compound	space group	system	functional	remark	result
underdense amorphous InGaZnO₄ of density 4.75 g/cm³	-	O atom (bonded to 2 In and 1 Ga; 3.61 Å from the defect) at an O vacancy holding one H (charge +1; as H on metal; the missing O was bonded to 2 In and 1 Zn; nearest metals In at 1.7 Å, In at 2.4 Å, Ga at 3.1 Å, Zn at 3.3 Å and In at 3.6 Å)	r²SCAN	not checked against measurements; a learned potential made the glass; without the cell's charged background, about 0.2 eV higher per unit of positive charge; with the core hole its sign may differ	O 1s binding energy shift in the initial-state approximation, relative to the O mean in the pristine film -0.06 eV; ΔE_B(O 1s, initial state) with respect to the same site in the defect-free cell -0.56 eV
the gas-phase reaction Al(C2H5)2F → Al(C2H5)(CH2)F + CH3	-	-	rev-vdW-DF2//PBE0-D3(BJ)	not checked against measurements	enthalpy change for the reaction at 298 K 341.9 kJ/mol
CaF2-type NiSi₂	-	aluminum substitutional on nickel	r²SCAN	not checked against measurements	one third of the trace of the isotropic elastic dipole tensor, Tr(P)/3 (positive if the defect expands the lattice) 13.3 eV
gaseous BCl2(OMe)	-	name: dichloro(methoxy)borane	ωB97M-V//ωB97X-D3(BJ)	-	weight of Cl-centered 3p orbitals in the vertical-ionization hole orbital 98 %; root-mean-square radius of the orbital emptied on vertical ionisation 1.9 Å
SiCl₃F on Si-terminated C54-TiSi₂(111)	-	-	rev-vdW-DF2	-	r(F–Si) within the adsorbate 1.59 Å; r(Si–Cl) within the adsorbate 2.03 Å
cyclo[CH(SiCl₃)CHCHCHCH]* → Cp(ads) + SiCl₃* on the Si-terminated (111) surface of CoSi₂	-	-	r2SCAN+rVV10//rev-vdW-DF2	the same calculation in rev-vdW-DF2 missed its lab check	forward barrier E_a,fwd, referenced to the adsorbed reactant 1.23 eV; transition-state energy referenced to the vapor-phase reactant 0.36 eV
ferroelectric orthorhombic HfO₂	-	vacancy-mediated nitrogen diffusion on the oxygen sublattice, path: the lowest for long-range travel along one line, charge +1	r²SCAN	not checked against measurements	activation barrier for hopping 1.25 eV
interstitial H in a stack of amorphous HfO2 between Ru(0001) electrodes	-	1.1 Å from the electrode's outer plane at interface 1, 10.5×10¹³ per cm²	PBEsol	one site in one model	Bader charge transfer from defect to electrode, in electrons gained by the electrode -0.19; hydrogen Bader charge -0.21 e
the fourth transition state in the aqueous cleavage of the Si-N bond of Si(NH2)2F-NHSiH3 (a cluster model of silicon nitride) by NH3	-	3 further explicit waters, etchant at 1 mol/L, associative path; at this point: H transfer	B3LYP-D4/C-PCM	-	length of the Si–N bond to the leaving group 1.924 Å; absolute value of the imaginary frequency 619 cm⁻¹
quartz (SiO₂)	P3₂21	defect pair of the fluorine interstitial and the fluorine interstitial, charge -1, spin 1/2, about C1 symmetry, nucleus: O with 2 Si at 1.61 to 1.62 Å, 2.61 Å from the atom with the most spin	DD-PBE0 on HSE06 geometries	this charge is never the stable one; HSE06, which gave the structure, may spread the hole too far	isotropic hyperfine parameter a for ¹⁷O -11.1 MHz; electron–nuclear dipolar coupling constant T for ¹⁷O (A∥ = A_iso + 2T) -3.99 MHz; ¹⁷O quadrupole coupling constant -5.71 MHz; integrated spin magnetization in the atom's Voronoi volume 0.020 electrons
Si:Te (Fd-3m, 3.12 at.% substitutional, N_Te = 1.5×10²¹ cm⁻³)	-	periodic neutral impurities, r2SCAN lattice of the undoped host, spin-orbit coupling neglected	r²SCAN	not checked against measurements	ΔE_VBM (doped minus undoped, host cores aligned) -0.181 eV; VBM spectral weight 95 %; projection of the VBM state onto Te 5.7 %; E_C(doped) − E_C(undoped) with the host cores aligned -0.311 eV; remaining spectral weight at the bottom of the conduction band 75 %; Te contribution to the conduction band minimum 13 %
stepped W(110) surface with a single Rh adatom at a close-packed step	-	-	transition-state theory on RPBE with r2SCAN+rVV10's prefactor	the same calculation in r2SCAN+rVV10 missed its lab check on barriers; the prefactor is assumed, and may be tenfold off	k_ex,down per path (T = 25 °C) 2.3e-15 s⁻¹; k_ex,down per path (T = 100 °C) 5.6e-10 s⁻¹; k_ex,down per path (T = 250 °C) 0.00079 s⁻¹; k_ex,down per path (T = 400 °C) 2.0 s⁻¹
gaseous RuCpH	-	name: (cyclopentadienyl)hydridoruthenium	binary-encounter-Bethe (BEB) theory on Hartree-Fock orbitals with an ωB97M-V threshold	not checked against measurements; Hartree-Fock's electronic state may differ from DFT's	total EI cross section (8 eV) 0.156 Å²; total EI cross section (10 eV) 0.688 Å²; total EI cross section (12 eV) 1.84 Å²; total EI cross section (15 eV) 3.78 Å²; total EI cross section (20 eV) 7.24 Å²; total EI cross section (30 eV) 12.2 Å²
In-Ga-Zn oxide (amorphous, 1:3:2 metal atomic ratio)	-	Zn atom (bonded to 5 O at 1.95 to 2.26 Å), defect-free, melt-quenched sample 3	LAK on r2SCAN geometries	such values missed their lab check; a learned potential made the glass	⁶⁷Zn quadrupolar coupling constant C_Q 19.3 MHz
cyclo-C(CH₂CH₃)(O)CHCHCHCHCH adsorption structure on Mo(321)	-	-	optB88-vdW//rev-vdW-DF2	the same calculation in rev-vdW-DF2 missed its lab check	formation energy w.r.t. CH₄(g) + H₂O(g) + H₂(g) 4.62 eV
gas-phase reaction Sn(OiPr)4 + H2S → Sn(OiPr)3(SH) + iPrOH	-	-	ωB97M-V//PBE0-D3(BJ)	not checked against measurements	ΔH(298 K) of reaction -26.7 kJ/mol; Gibbs free energy of reaction at 298 K and 1 bar -43 kJ/mol; Gibbs free energy of reaction at 500 K and 1 bar -56 kJ/mol; Gibbs free energy of reaction at 700 K and 1 bar -69 kJ/mol